Simulation summary

With detailed balance with unit sticking on rev-vdW-DF2, we obtain for CHCCCH adsorbed on Al/Ru-terminated RuAl(110) (remark: this method missed its lab check on binding energies) a lg(k_des/s⁻¹) at T = 200 °C of -25.5, a lg(k_des/s⁻¹) at T = 300 °C of -17.8 and a lg(k_des/s⁻¹) at T = 400 °C of -12.5.
With DFT (r2SCAN), we obtain for Sc diffusion along the symmetric tilt grain boundary of hcp Ru with boundary plane (112̄2) and tilt axis [11̄00] (remark: this method missed its lab check) a substitutional scandium energy relative to the most stable scandium state there of 0.00 eV and a substitutional scandium–ruthenium vacancy pair energy relative to the most stable scandium state there of 1.52 eV.
Calculations on CH₃CH₂OH* → CH₃CHOH* + H* on Ir(111) with 2.5 nm⁻² of preadsorbed N,N'-dimethylacetamidinate (1.61 nm² cell, Me-amd: N,N'-dimethylacetamidinate) with r²SCAN+rVV10//rev-vdW-DF2 (remark: the same calculation in rev-vdW-DF2 missed its lab check on clean surfaces' barriers; it binds differently on the clean surface; the clean surface's cell may differ in width) yield a ΔETS relative to the clean surface (gas-phase reference for both) of 0.16 eV.
With HSE06 on r²SCAN geometries, we obtain for an H atom (of a hydroxyl; nearest O at 0.994 and 1.62 Å; its O has Zn at 1.92 Å (which has 4 O), Zn at 1.93 Å (3 O)) at interstitial H (charge -1; as a hydroxyl; nearest metals Zn at 2.5 Å, Zn at 2.5 Å, Zn at 2.5 Å, Zn at 2.6 Å and Zn at 3.1 Å) in amorphous In-Zn oxide (In:Zn = 1:5) (remark: such values missed their lab check, which had only other elements; a learned potential made the glass; it may ionize in a larger cell; metals trap two of the electrons, and in HSE06 such forms are almost never as stable as charge +1) a NQCC C_Q for ²H of 0.202 MHz and a quadrupolar asymmetry of 0.09.